formula & symmetry & system & functional & remark & result \\
\hline
Be4TeO3 & P-43m & - & PBEsol & - & Θ$_D$ (elastic) 528.2 K \\
HgSc4As4Se & R3m & - & PET-OMAD-S+D3(BJ) (machine-learned potential) & - & ΔE$_f$ -0.7 eV/atom \\
Cu$_2$CoIrS$_4$ & Pm & - & HSE06 & doubtful & calculated band gap 1.7 eV \\
ordered Sn$_{0.5}$Si$_{0.125}$Ge$_{0.375}$ & Cm & +1% uniaxial strain along [001], other dimensions held & r2SCAN+rVV10 & - & strain-induced change in total energy 0.996 meV atom⁻¹; longitudinal stress in uniaxial tension (+) or compression (−) 1.125 GPa \\
BaFe$_2$C$_2$ & I4/mmm & - & SOGGA & - & ΔE$_f$ -0.1 eV/atom \\
Ca$_3$HfZr$_2$Bi$_6$ & C2/m & - & LDA & doubtful: it includes the strain energy of another functional's geometry & mixing energy relative to CaZrBi$_2$ and CaHfBi$_2$ in the R-3m structure -0.221 meV atom⁻¹ \\
PtCd$_2$ & Fm-3m & - & HSE06 & - & cell volume per atom 22 A^3/atom \\
MgSn2GeO4 & I4mm & - & revM11 & - & calculated band gap 6.7 eV \\
AgTlTe & P-6m2 & - & WC & doubtful: it includes the strain energy of another functional's geometry & E − E(Pnma) 60.74 meV atom⁻¹ \\
TaW & Cmme & - & PBEsol & - & electronic density of states near the Fermi level (within about 0.2 eV) 0.677 states/eV per atom; average electron speed at the Fermi level 5.975 10⁵ m/s; free-carrier plasma energy averaged over all directions 7.292 eV; direction-averaged ρλ 7.006 10⁻¹⁶ Ω m² \\
Ru$_2$Ni$_4$Al$_3$Ge$_3$ & I4/mmm & - & r2SCAN & - & electronic density of states near the Fermi level (within about 0.4 eV) 0.404 states/eV per atom; ω$_{max}$(Γ) of the simulation cell 343.4 1/cm \\
K$_2$HfTeO$_6$ & Fm-3m & +1.2% uniaxial strain along [001] & r2SCAN & - & calculated band gap 3.1 eV \\
Ba$_2$Mg$_2$SiGe & Pmc2$_1$ & - & PBEsol & - & shear modulus (VRH average) 24.34 GPa; aggregate Young's modulus Y (VRH) 59.92 GPa; ν$_H$ 0.231; v$_L$ (polycrystal) 3.997 km/s; polycrystalline transverse sound velocity 2.365 km/s; Θ$_D$ (elastic) 260.1 K \\
Sc$_3$N$_2$ & P-3m1 & +1.5% biaxial strain in the (0001) plane & v2-sregTM & - & electronic density of states near the Fermi level (within about 0.2 eV) 0.327 states/eV per atom \\
BaZnCu & P-6m2 & on the lattice of BaAuCu & r2SCAN & doubtful & Drude ħω_p (c-axis component) 4.248 eV \\
Sc$_4$Ag$_4$AlGa$_3$ & Imm2 & - & HSE06 & - & calculated band gap 0.0 eV \\
ZrNbSi & Ima2 & on the lattice of ZrWSi & HSE03+SOC & - & electronic density of states near the Fermi level (within about 0.2 eV) 0.521 states/eV per atom \\
CsLiSe & P4/nmm & - & TM & - & calculated band gap 2.2 eV \\
SrCdBiF & P4/nmm & +2% uniaxial strain along [110], other dimensions held & PET-OMat-S (machine-learned potential) & without LO-TO splitting & highest optical phonon frequency at Γ 208 1/cm \\
Sr$_3$OS$_2$ & P-3m1 & - & r2SCAN & - & electron effective mass 0.45 m_0 \\
AgPdZn2 & P4/mmm & - & PBEsol & doubtful & average electron speed at the Fermi level 9.537 10⁵ m/s \\
Ti$_2$Rh$_2$Co$_3$Ni & Fmmm & - & LDA & - & electronic density of states near the Fermi level (within about 0.4 eV) 1.239 states/eV per atom \\
FeCr2S4 & C2/m & -2.4% biaxial strain in the (001) plane, other dimensions held & HSE06 & - & strain-induced change in total energy 12.38 meV atom⁻¹; mean biaxial stress (tension positive) -6.748 GPa \\
Ga$_3$AlAs$_3$Sb & R3m & +2.4% shear strain between [0001] and [1-100] & GFN1-xTB (tight binding) & - & lowest zone-centre optic mode frequency (negative when imaginary) 15.11 1/cm \\